(110) Ba$_{2}$S$_{3}$ surface (space group I4$_{1}$md), 6.2 Å slab
functional: DFT-HSE06
computed VBM–CBM gap: 2.70 eV

ordered Sn$_{0.5}$Ge$_{0.5}$S$_{2}$ (space group I4$_{1}$/a), two-dimensional crystal, 1-layer slab
functional: DFT (LDA)
computed VBM–CBM gap: 1.20 eV

ZrGa$_{2}$ (space group Cmmm)
functional: DFT-PBE
computed VBM–CBM gap: 0.00 eV

B$_{6}$P$_{5}$N, two-dimensional crystal
functional: r2SCANh
computed VBM–CBM gap: 1.89 eV

ordered InSe$_{0.5}$S$_{0.5}$ (space group P3m1), two-dimensional crystal, 1-layer slab
functional: HSE06@PBE
computed VBM–CBM gap: 2.51 eV

TiTaNbAl$_{9}$ (space group Cm)
functional: DFT-PBEsol
computed VBM–CBM gap: 0.00 eV

WCoCuAl (space group P4mm), (110) surface, 3.9 Å film
functional: DFT (LDA)
computed VBM–CBM gap: 0.00 eV

(10$\bar{1}$0) Mo$_{2}$Ni$_{3}$P surface (space group P6$_{3}$/mmc), 8.1 Å slab
functional: DFT-PBEsol
computed VBM–CBM gap: 0.00 eV

Cs4Bi2AsCl3 (space group Cm)
functional: HSE06@PBE
computed VBM–CBM gap: 0.53 eV

La2YScO6 (space group Cm), (010) surface, 7.5 Å film
functional: DFT (LDA)
computed VBM–CBM gap: 3.06 eV

(100) Ga$_{2}$AlAs$_{3}$ surface (space group Imm2), 8.0 Å slab
functional: DFT-PBE
computed VBM–CBM gap: 1.09 eV

Y2InGaO6 (space group R3)
functional: HSE06@PBE
computed VBM–CBM gap: 4.51 eV

rhombohedral cadmium metastannate
functional: DFT-HSE06
computed VBM–CBM gap: 2.71 eV
measured: band gap 3.07 eV (ilmenite)

indium(III) nitride, thin (10$\bar{1}$0)-oriented layer, roughly 12 Å in thickness, outermost In sites occupied by Al
functional: DFT (LDA)
computed VBM–CBM gap: 0.50 eV

Ga$_{2}$AlAsSb$_{2}$ (space group Imm2)
functional: DFT-PBE
remark: doubtful: the gap is so narrow that the bands may be crossed or inverted
computed VBM–CBM gap: 0.04 eV

(11$\bar{2}$0) Zr$_{3}$NbC$_{4}$ surface (space group R$\bar{3}$m), 6.6 Å slab
functional: DFT-PBE
computed VBM–CBM gap: 0.00 eV